First-principles data

amorphous SiO2 surface with an OH density of 4.1 nm⁻², reaction O-H* + Hf(NMe2)4 → O-Hf(NMe2)3* + HNMe2 (Hf(NMe2)4 = tetrakis(dimethylamido)hafnium) at a full inhibitor layer of trimethoxy(propyl)silane (bound by Si(nPr)(OMe)3 + H* → SiC5H13O2* + CH4O; 2.8 per nm²), less one molecule per cell,, cell footprint 1.45 nm², gas pressure set to 10 Pa | transition-state theory on r2SCAN+rVV10 (remark: not checked against measurements; one patch of a glass that a learned potential made; the slab has a lower form; with estimated vibrations) | kB T² d ln k/dT for the reaction from the adsorbed state at 250 °C: 0.03 eV | log10 of the attempt frequency for reaction from the adsorbed state in s⁻¹ at 250 °C: 10.9 | log10 of the first-order rate constant for reaction of the adsorbed species, in s⁻¹, at 250 °C: 10.6 | log10 of the backward rate constant (s⁻¹) at 250 °C: 2.6 | Arrhenius activation energy for desorption of the gaseous product at 250 °C: 0.68 eV | log₁₀ of the Arrhenius prefactor for desorption of the gaseous reaction product, in s⁻¹, at 250 °C: 15.8